Tl2Cu(SeO4)2·6H2O (P21/c) was studied in r2SCAN+U, where its other spins edge below the valence band top equals 0.18 eV and its other spins edge above the conduction band bottom equals 1.74 eV.